Calculated properties

| Formula | Symmetry | System | Method | Remark | Result |
|---|---|---|---|---|---|
| TiN(111) with θ(O) = 1 at the next N sites and θ(H) = 1/3 on top of the O | - | TiCl4 adsorbed, lateral cell area 0.93 nm², under 10 Pa of gas | transition-state theory on rev-vdW-DF2//r2SCAN+rVV10 | not checked against measurements | base-10 logarithm of the equilibrium fractional coverage of the intact adsorbate at 250 °C, without reactions -6.9 |
| amorphous Al$_{2}$O$_{3}$/amorphous InGaZn$_{4}$O$_{7}$ heterostructure | - | O atom (bonded to 1 H at 0.97 Å and 2 Al at 1.83 to 1.91 Å; bonded to the added H; 2.6 Å into the amorphous Al2O3 from the interface) at an O vacancy with added 2 H (charge +2; 1.2 Å into the amorphous Al2O3 from the interface) in a stack | r2SCAN ΔSCF on HSE06 geometries | atoms' shifts narrowly missed their lab check; one small model of the interface; includes a wider rearrangement of the stack; includes this model's interface dipole | O 1s XPS peak shift toward higher binding energy from the average position inside the amorphous InGaZn$_{4}$O$_{7}$ before the defect is introduced 2.55 eV |
| methylated a-SiO$_{2}$ (SiOCH model) with 2.8 Si-CH$_{3}$ and 1.4 OH per nm² | - | full inhibitor layer of (diethylamino)trimethylsilane (bound by SiMe3(NEt2) + H* → SiC3H9* + C4H11N), 1.45 nm² periodic slab, molecular surface concentration 0.7 nm⁻² | r2SCAN+rVV10 | another form might fill its gaps; one patch of a glass that a learned potential made; the slab may have a lower form | van der Waals surface coverage 0.22; maximum opening diameter 10.1 Å; mean thickness of the molecular layer, from the surface to each molecule's top atom 3.5 Å |
| a free-standing (111) film of 5 cation layers cut from cubic (fluorite, Fm-3m) CeO2 | - | with 5 H2O taken up on each face per 51 Å² cell | r2SCAN+rVV10 | not checked against measurements | interlayer spacing between cation layers 1 and 2 (numbered from the surface, averaged over both faces) 3.125 Å; interlayer spacing between cation layers 2 and 3 (numbered from the surface, averaged over both faces) 3.134 Å |
| H loss from SiH$_{2}$I$_{2}$* to form SiHI$_{2}$* and H* on the Si-terminated (112) facet of tetragonal-phase MoSi$_{2}$ already carrying 16.9 Si adatoms per nm² | - | cell cross-section 1.24 nm^2 | rev-vdW-DF2 | the layer has a lower arrangement that the search missed; the surface itself rearranges; counts from the reactant's rearranged layer; a lower path, on which other bonds change too, may exist | d$_{TS}$(Si-H), breaking bond 1.58 Å; magnitude of the imaginary frequency at the transition state in the rigid-slab approximation 224 cm-1; net charge on the adsorbate at the saddle point (Bader partitioning) -0.15 e; ΔZPE‡ (forward) -0.08 eV |
| extra Mo atom in amorphous SiOₓ with x = 1.5 | - | charge: +1, configurational average over supercells | DFT-r2SCAN | the glass is a bond-switching model | net spin moment at the start of migration 3 Bohr magnetons; nearest-neighbour distance of Mo in the initial state of migration 2.20 Å; deformation energy of the glass, initial site of the hop 1.81 eV |
| amorphous Al2O3 with 7.2 OH per nm² | - | reaction C2H5O* + H2 → C2H6O + H* at a full inhibitor layer of iodoethane (bound by EtI + H* → C2H5* + HI; 4.5 per nm²), 1.11 nm² cell, gas at 10 Pa | transition-state theory on optB88-vdW//r2SCAN+rVV10 | r2SCAN+rVV10 missed its lab check on layers' densities and losses; one patch of a glass that a learned potential made; the slab has a lower form | Arrhenius activation energy for product desorption into the gas phase at 250 °C 0.57 eV; 250 °C desorption rate constant of the gaseous product, as log10(k/s⁻¹) 12.8 |
| gaseous RuF2(CO) | - | name: carbonyldifluororuthenium | binary-encounter-Bethe (BEB) theory on Hartree-Fock orbitals with an ωB97M-V threshold | not checked against measurements; Hartree-Fock's electronic state may differ from DFT's | Maxwellian electron-impact ionization rate coefficient at T$_{e}$ = 2 eV 6.1e-17 m³/s; Maxwellian electron-impact ionization rate coefficient at T$_{e}$ = 3 eV 6.6e-16 m³/s; Maxwellian electron-impact ionization rate coefficient at T$_{e}$ = 5 eV 5.9e-15 m³/s; Maxwellian electron-impact ionization rate coefficient at T$_{e}$ = 10 eV 4.1e-14 m³/s |
| 3R-MoS$_{2}$ | R3m, No. 160 | point defect Ta$_{\mathrm{i}}$ | r2SCAN+rVV10 | - | net atomic charge of Ta from Bader analysis, defect charge state +3 1.84 e; net atomic charge of Ta from Bader analysis, defect charge state +1 1.67 e; net atomic charge of Ta from Bader analysis, defect charge state 0 1.64 e |
| gaseous TiF2 | - | name: titanium difluoride | ωB97M-V//ωB97X-D3(BJ) | - | ground state multiplicity M 3 |
| substitutional Cl at the Si site 0.6 Å below the Co/Si-terminated CoSi(100) surface | - | off-site relaxation of Cl | r2SCAN+rVV10 on rescaled rev-vdW-DF2 geometries | the same calculation in rev-vdW-DF2 missed its lab check on pure metals; the slab may have a lower magnetic state; the clean slab may be magnetic | substitution energy ΔE$_{sub}$ (Cl source: HCl gas minus 0.5 H$_{2}$, Si sink: solid Si) 1.31 eV |
| amorphous In-Zn oxide (In:Zn = 1:2) | - | In atom (bonded to 5 O; 3.26 Å from the defect) at interstitial H (charge -1; as H on metal; nearest metals Zn at 1.6 Å, In at 2.0 Å, Zn at 2.3 Å, Zn at 2.8 Å and In at 3.3 Å) | DFT-r2SCAN | not checked against measurements; a learned potential made the glass; usually not the lowest form at this charge; without the cell's charged background, about 0.2 eV higher per unit of positive charge; with the core hole its sign may differ | In 1s binding energy shift in the initial-state approximation, relative to the In mean in the pristine film 0.11 eV; initial-state indium 1s core-electron binding energy minus that of the same atom without the defect -0.04 eV |
| amorphous oxide with a metal composition of In:Ga:Zn = 2:1:1 | - | O atom (bonded to 2 In and 1 Zn at 1.89 to 2.13 Å), quenched, defect-free, sample ID 4 | HSE06 on r2SCAN geometries | such values missed their lab check; a learned potential made the glass | C_Q(¹⁷O) 3.13 MHz |
| an isolated pair of neutral N and Na atoms | - | lowest electronic state found, relative to the separate atoms | scalar-relativistic r2SCAN | not checked against measurements | energy relative to the separated atoms at R = 1.3 Å 6.913 eV; energy relative to the separated atoms at R = 1.4 Å 4.586 eV; energy relative to the separated atoms at R = 1.5 Å 2.526 eV; energy relative to the separated atoms at R = 1.6 Å 1.164 eV; energy relative to the separated atoms at R = 1.8 Å -0.225 eV; energy relative to the separated atoms at R = 2 Å -0.873 eV |
| reaction Ta(CH3O)5(g) + 2 SiH2Cl2(g) → TaSi2(s) + 5 CO(g) + 15/2 H2(g) + 4 HCl(g) | - | - | ωB97M(2) with measured sublimation enthalpies and rev-vdW-DF2's formation energy of the solid | the same calculation in ωB97M-V missed its lab check | ΔH(298 K) of reaction 10.32 eV |
| amorphous HfO$_{2}$ network | - | reaction Hf-O + H2 → Hf-H + H-O of one molecule with one Hf-O bond, at one 2.17 Å bond picked as typical, with the attacked Hf bonded to 7 O, and the leaving O to 4 Hf at angles of 101°, 106° and 130° to the bond, in the product | r2SCAN+rVV10 | a learned potential made the glass; other bonds change too; the attacked bond doesn't fully break | q$_{Bader}$(attacked Hf) 2.57 e; q$_{Bader}$(leaving O) -1.32 e; q$_{Bader}$(attacking H of the molecule) -0.52 e; net Bader charge on the transferring H 0.64 e |